Formula & Symmetry & Case & Theory & Result \\
\hline
CdZnSe2 & R3m & (11-20) surface, 8.3 Å film & DFT (PBEsol) & mean distance to the nearest neighbour 2.451 Å; distance between the film's outermost nuclei 6.928 Å; shortest distance between two atoms 2.384 Å \\
Al5InSb6 & C222, no. 21 & H_i×, 24-atom cell, from the pure elements & MACE-MPA-0+D3(BJ) (machine-learned potential) & formation energy 0.83 eV \\